Calculated properties

crystal & case & functional & remark & initial-state oxygen 1s core-electron binding energy minus its mean value in the film without defects [eV] & O 1s BE shift (initial state only, same atom, defective minus pristine) [eV] \\
\hline
amorphous InGaZnO4 & O atom (bonded to 2 Ga and 2 Zn; to 1 Ga and 2 Zn without the defect; 2.61 Å from the defect) at an O vacancy holding one H (charge +1; as H on metal; the missing O was bonded to 2 Ga and 2 Zn; nearest metals Zn at 1.7 Å, Ga at 1.7 Å, Ga at 2.3 Å, Zn at 2.6 Å and Zn at 3.6 Å) & r2SCAN meta-GGA & not checked against measurements; a learned potential made the glass; without the cell's charged background, about 0.2 eV higher per unit of positive charge; with the core hole its sign may differ & 0.50 & 0.13 \\